Calculated properties

* ligand redistribution TaH2(CH3)Cl2(g) + AlH3(g) → TaH3Cl2(g) + AlH2(CH3)(g): collision-limit rate theory on r²SCAN-D4//ωB97X-D3(BJ) (remark: not checked against measurements; no saddle was found, and the real rate may be far lower; the pair may be trapped as a complex) decadic logarithm of an upper limit on the reaction rate constant in cm³ per molecule per second at 100 °C in the high-pressure limit -9.4, decadic logarithm of an upper limit on the reaction rate constant in cm³ per molecule per second at 200 °C in the high-pressure limit -9.4, decadic logarithm of an upper limit on the reaction rate constant in cm³ per molecule per second at 300 °C in the high-pressure limit -9.3, decadic logarithm of an upper limit on the reaction rate constant in cm³ per molecule per second at 400 °C in the high-pressure limit -9.3
* gas-phase ligand exchange YCp3 + AlH3 → YHCp2 + AlH2Cp: collision-limit rate theory on r²SCAN-D4//ωB97X-D3(BJ) (remark: not checked against measurements; no saddle was found, and the real rate may be far lower) decadic logarithm of an upper limit on the reaction rate constant in cm³ per molecule per second at 100 °C in the high-pressure limit -18.3, decadic logarithm of an upper limit on the reaction rate constant in cm³ per molecule per second at 200 °C in the high-pressure limit -15.6, decadic logarithm of an upper limit on the reaction rate constant in cm³ per molecule per second at 300 °C in the high-pressure limit -13.8, decadic logarithm of an upper limit on the reaction rate constant in cm³ per molecule per second at 400 °C in the high-pressure limit -12.5
* gas-phase conversion of Ru(dmbd)(CO)2 into RuH(dmbd)Br(CO)2 through oxidative addition of HBr, dmbd: 2,3-dimethylbutadiene: collision theory for hard spheres 5 Å across (remark: not checked against measurements; no saddle was found, and the real rate may be far lower; may be far slower at low pressure) decadic logarithm of an upper limit on the reaction rate constant in cm³ per molecule per second at 100 °C in the high-pressure limit -9.5, decadic logarithm of an upper limit on the reaction rate constant in cm³ per molecule per second at 200 °C in the high-pressure limit -9.5, decadic logarithm of an upper limit on the reaction rate constant in cm³ per molecule per second at 300 °C in the high-pressure limit -9.5, decadic logarithm of an upper limit on the reaction rate constant in cm³ per molecule per second at 400 °C in the high-pressure limit -9.4
* ligand redistribution NiHCl(g) + AlH3(g) → NiH2(g) + AlH2Cl(g): collision-limit rate theory on PW6B95-D3(BJ)//ωB97X-D3(BJ) (remark: not checked against measurements; no saddle was found, and the real rate may be far lower; a ground state's spin is unsure; the pair may be trapped as a complex) decadic logarithm of an upper limit on the reaction rate constant in cm³ per molecule per second at 100 °C in the high-pressure limit -9.3, decadic logarithm of an upper limit on the reaction rate constant in cm³ per molecule per second at 200 °C in the high-pressure limit -9.3, decadic logarithm of an upper limit on the reaction rate constant in cm³ per molecule per second at 300 °C in the high-pressure limit -9.3, decadic logarithm of an upper limit on the reaction rate constant in cm³ per molecule per second at 400 °C in the high-pressure limit -9.2
* gas-phase ligand exchange AlH(CH3CH(CH3)O)(CH3) + BH3 → AlH2(CH3CH(CH3)O) + BH2CH3: collision-limit rate theory on ωB97M-V//ωB97X-D3(BJ) (remark: not checked against measurements; no saddle was found, and the real rate may be far lower; the pair may be trapped as a complex) decadic logarithm of an upper limit on the reaction rate constant in cm³ per molecule per second at 100 °C in the high-pressure limit -9.2, decadic logarithm of an upper limit on the reaction rate constant in cm³ per molecule per second at 200 °C in the high-pressure limit -9.2, decadic logarithm of an upper limit on the reaction rate constant in cm³ per molecule per second at 300 °C in the high-pressure limit -9.1, decadic logarithm of an upper limit on the reaction rate constant in cm³ per molecule per second at 400 °C in the high-pressure limit -9.1
* protonolysis channel of the gas-phase RhCl(PF3)2 + HN(CH3)2 reaction leading to Rh(N(CH3)2)(PF3)2 + HCl: collision-limit rate theory on ωB97M-V//ωB97X-D3(BJ) (remark: this method missed its lab check on rates; no saddle was found, and the real rate may be far lower; the pair may be trapped as a complex) decadic logarithm of an upper limit on the reaction rate constant in cm³ per molecule per second at 100 °C in the high-pressure limit -21.2, decadic logarithm of an upper limit on the reaction rate constant in cm³ per molecule per second at 200 °C in the high-pressure limit -19.0, decadic logarithm of an upper limit on the reaction rate constant in cm³ per molecule per second at 300 °C in the high-pressure limit -17.6, decadic logarithm of an upper limit on the reaction rate constant in cm³ per molecule per second at 400 °C in the high-pressure limit -16.5
* the gas-phase protolysis GaF3 + CH3CH(CH3)OH → Ga(CH3CH(CH3)O)F2 + HF: collision-limit rate theory on PBE0-D3(BJ)//ωB97X-D3(BJ) (remark: the same calculation in ωB97M-V missed its lab check on rates; no saddle was found, and the real rate may be far lower; the pair may be trapped as a complex) decadic logarithm of an upper limit on the reaction rate constant in cm³ per molecule per second at 100 °C in the high-pressure limit -12.2, decadic logarithm of an upper limit on the reaction rate constant in cm³ per molecule per second at 200 °C in the high-pressure limit -11.9, decadic logarithm of an upper limit on the reaction rate constant in cm³ per molecule per second at 300 °C in the high-pressure limit -11.7, decadic logarithm of an upper limit on the reaction rate constant in cm³ per molecule per second at 400 °C in the high-pressure limit -11.6
* ligand redistribution TiH2Br2(g) + SiH4(g) → TiH3Br(g) + SiH3Br(g): collision-limit rate theory on PBE0-D3(BJ)//ωB97X-D3(BJ) (remark: not checked against measurements; no saddle was found, and the real rate may be far lower; the pair may lose H2 instead) decadic logarithm of an upper limit on the reaction rate constant in cm³ per molecule per second at 100 °C in the high-pressure limit -26.5, decadic logarithm of an upper limit on the reaction rate constant in cm³ per molecule per second at 200 °C in the high-pressure limit -22.7, decadic logarithm of an upper limit on the reaction rate constant in cm³ per molecule per second at 300 °C in the high-pressure limit -20.2, decadic logarithm of an upper limit on the reaction rate constant in cm³ per molecule per second at 400 °C in the high-pressure limit -18.4
* gas-phase oxidative addition IrCp(CO) + GeH4 → IrH(GeH3)Cp(CO): collision theory for hard spheres 5 Å across (remark: not checked against measurements; no saddle was found, and the real rate may be far lower; needs a change of spin, so may be far slower; another path, which needs no crossing of spins, may set the rate; may be far slower at low pressure) upper-bound log10 k_inf (singlet pathway, T = 100 °C, k_inf in cm3 molecule-1 s-1) -9.5, upper-bound log10 k_inf (singlet pathway, T = 200 °C, k_inf in cm3 molecule-1 s-1) -9.5, upper-bound log10 k_inf (singlet pathway, T = 300 °C, k_inf in cm3 molecule-1 s-1) -9.5, upper-bound log10 k_inf (singlet pathway, T = 400 °C, k_inf in cm3 molecule-1 s-1) -9.4
* protonolysis reaction HfH2F2(g) + H2(g) → HfH3F(g) + HF(g): collision-limit rate theory on PBE0-D3(BJ)//ωB97X-D3(BJ) (remark: the same calculation in ωB97M-V missed its lab check on rates; no saddle was found, and the real rate may be far lower) decadic logarithm of an upper limit on the reaction rate constant in cm³ per molecule per second at 100 °C in the high-pressure limit -40.1, decadic logarithm of an upper limit on the reaction rate constant in cm³ per molecule per second at 200 °C in the high-pressure limit -33.3, decadic logarithm of an upper limit on the reaction rate constant in cm³ per molecule per second at 300 °C in the high-pressure limit -29.0, decadic logarithm of an upper limit on the reaction rate constant in cm³ per molecule per second at 400 °C in the high-pressure limit -25.9
* gas-phase protolysis Cu(P(CH3)3)(acac) + N2H4 → Cu(P(CH3)3)(NH2NH) + Hacac, Hacac: acetylacetone (enol), acac: acetylacetonate: collision-limit rate theory on PW6B95-D3(BJ)//ωB97X-D3(BJ) (remark: the same calculation in ωB97M-V missed its lab check on rates; no saddle was found, and the real rate may be far lower) decadic logarithm of an upper limit on the reaction rate constant in cm³ per molecule per second at 100 °C in the high-pressure limit -24.7, decadic logarithm of an upper limit on the reaction rate constant in cm³ per molecule per second at 200 °C in the high-pressure limit -21.1, decadic logarithm of an upper limit on the reaction rate constant in cm³ per molecule per second at 300 °C in the high-pressure limit -18.8, decadic logarithm of an upper limit on the reaction rate constant in cm³ per molecule per second at 400 °C in the high-pressure limit -17.2
* ligand redistribution TiH3Br(g) + AlH3(g) → TiH4(g) + AlH2Br(g): collision-limit rate theory on r²SCAN-D4//ωB97X-D3(BJ) (remark: not checked against measurements; no saddle was found, and the real rate may be far lower; the pair may be trapped as a complex) decadic logarithm of an upper limit on the reaction rate constant in cm³ per molecule per second at 100 °C in the high-pressure limit -17.4, decadic logarithm of an upper limit on the reaction rate constant in cm³ per molecule per second at 200 °C in the high-pressure limit -15.7, decadic logarithm of an upper limit on the reaction rate constant in cm³ per molecule per second at 300 °C in the high-pressure limit -14.6, decadic logarithm of an upper limit on the reaction rate constant in cm³ per molecule per second at 400 °C in the high-pressure limit -13.8